Computed values

formula  system  functional  remark  result
perovskite KTaO3 with 2 Nb for Ta in 8 formula units  one quasi-random cell, stress-free, space group P4mm, pseudocubic axes a ≤ b ≤ c  DFT-LDA  not checked against measurements  a 3.956 Å; b-axis length 3.956 Å; cell length c 3.961 Å; formula-unit volume 61.99 Å^3; average M–X–M angle between connected octahedra 178.8 °
SiO₂-on-silicon system with (110) substrate orientation  Si atom (bonded to 2 O at 1.61 to 1.62 Å, 1 N at 1.70 Å and 1 Si at 2.33 Å; bonded to the added N; 1.3 Å into the amorphous SiO2 from the interface) at a Si dangling bond (backed by two O and one Si) with added NH2 (charge 0; 1.7 Å into the amorphous SiO2 from the interface) in a stack  r2SCAN ΔSCF on HSE06 geometries  atoms' shifts narrowly missed their lab check; one small model of the interface; the frozen core made Si's shifts 12% too large in test molecules  Si 2p BE shift vs. the same atom without the defect 0.12 eV
shorted metal-ferroelectric-metal structure of Pca2_1 ZrO₂(001) with Ti-terminated TiN(111) as top and bottom electrodes  8 cation planes thick, rock-salt TiN strained to fit the film, abrupt single-domain model, polarization counted from cubic fluorite, with 1 O removed for each outermost cation at its top interface, polarized toward the top interface  RPBE on r2SCAN+rVV10 geometries  not checked against measurements; a band edge is near the Fermi level in r2SCAN+rVV10, so carriers may spill into the film; the film became distorted at an interface  electric field in the film perpendicular to the interfaces (positive in the polarisation direction) -3.6 MV/cm
Σ9 (221)[11̄0] symmetric tilt GB in fcc Al with substitutional Cd  0.48 nm² of boundary per Cd atom, tensile test along the boundary normal at T = 0 K, in-plane lattice constants held fixed, 80-site bicrystal, shortest in-plane dimension 5.6 Å, boundary separation 14 Å, zero strain at the length of the solute-free bicrystal  r2SCAN meta-GGA  -  distance between the Al–Al neighbours stretched most by the load at 0% strain 2.82 Å; maximum void radius (center to nearest nucleus) at 0% strain 2.2 Å
a shorted capacitor of wurtzite Al0.67Sc0.33N (0001) between Pt(111) electrodes  8 cation planes thick, ordered alloy with zigzag chains of the rarer cation, fcc Pt strained to fit the film, abrupt single-domain model, with Ta in place of the metal of the electrode's first plane at its top interface, at the top electrode  spin-polarized r2SCAN+rVV10 on geometries relaxed without spin  the same calculation in r2SCAN+rVV10 missed its lab check; an electrode reconstructed; includes any change in the interface's bonding  electron barrier with polarization pointing away from the electrode minus that with it pointing toward the electrode -1.01 eV
2H-WSe₂  O_Se–Hᵢ complex, 2H polytype, at the measured lattice, charge 0, C3v symmetry, atom: the defect's H, with 1 O as neighbours  r2SCAN meta-GGA  a nearby empty level may soften the modes too much  largest principal self-force constant with all other atoms frozen 38.3 eV/Å²; second-largest eigenvalue of the single-atom Hessian (all other atoms frozen) 1.97 eV/Å²; on-site IFC (softest axis, other atoms fixed) 1.94 eV/Å²
zero-bias MIM junction of FE Hf₀.₅Zr₀.₅O₂(111) (Pca2_1) with Ru(0001) on both sides  6 cation planes thick, ordered alloy, hcp Ru strained to fit the film, abrupt single-domain model, polarization counted from cubic fluorite, with Sc in place of all the outermost cations and 1/2 O removed for each outermost cation at its top interface  PBEsol on r2SCAN+rVV10 geometries  not checked against measurements; such voltages were far off in lab checks, mostly with the wrong sign  built-in bias V_bi (TE minus BE electron barrier, D = 0) 0.25 V
reaction Mo(CH2CHCH2)Cp(CO)2* → Mo(CH2CHCH2)(CO)2* + (Cp)* on Mo(321) precovered with 10.8 NH per nm²  surface cell area 1.67 nm²  r2SCAN+rVV10//rev-vdW-DF2  the same calculation in rev-vdW-DF2 missed its lab check on clean surfaces' barriers; the path may rise further; only an estimate, as no saddle converged  saddle-point energy with respect to the gaseous reactant 1.09 eV
Sn at the coincidence interface of Mo(110) with Ti(0001)  one solute atom per 1.05 nm², matched at 15:14 surface cells, rotated by 0.4°, Ti strained by 1.4% and -0.6%  RPBE  the same calculation in r2SCAN missed its lab check; an idealized interface, with no sites tried inside the Ti; the partner has distorted; a lower, rearranged form isn't counted; the host has moments that may be an artifact  change in ideal work of separation per segregant atom, Rice-Wang thermodynamic model, segregant on the Mo fracture surface (negative if embrittling) -1.72 eV
amorphous InGaZnO₄ with an amorphous SiO₂ overlayer  O atom (bonded to 1 H at 1.03 Å and 2 Si at 1.72 to 1.74 Å; bonded to the added H; 3.4 Å into the amorphous SiO2 from the interface) at interstitial H (charge +1; 4.1 Å into the amorphous SiO2 from the interface) in a stack  PBEsol ΔSCF on HSE06 geometries  atoms' shifts narrowly missed their lab check; one small model of the interface; includes this model's interface dipole  ΔE_B(O 1s) referenced to the average line position inside the a-InGaZnO₄ layer without the defect 4.39 eV; initial-state term of the O 1s XPS chemical shift, measured from the mean peak position within the amorphous InGaZnO₄ layer of the model without the defect 2.58 eV; core-hole relaxation contribution to the O 1s chemical shift vs. the defect-free a-InGaZnO₄ interior average 1.81 eV
Ge vacancy near the SiO₂/strained Si₀.₇₅Ge₀.₂₅(001) interface (in-plane lattice parameter of Si)  4.7 Å into the Si₀.₇₅Ge₀.₂₅ from interface 2, site bonded to 1 Ge + 3 Si, E_F at the Si₀.₇₅Ge₀.₂₅ VBM, vs. Ge  HISS  one site in one model; a nearby site is lower; a lower state of another sort isn't counted; not checked against measurements  formation energy for a defect charge of 0 4.29 eV
[Bi(C₆H₅N₃)(H₂O)₇]³⁺(aq) ⇌ [Bi(C₆H₅N₃)(OH)(H₂O)₆]²⁺(aq) + H⁺(aq)  ligand, in any protonation state: benzotriazole  r2SCAN-D4/SMD//B3LYP-D4 with 12 explicit outer waters  the same calculation in ωB97M-V/SMD missed its lab check; the method's mean absolute error on like measurements is 2.6 log units  −log K_a at 25 °C -0.7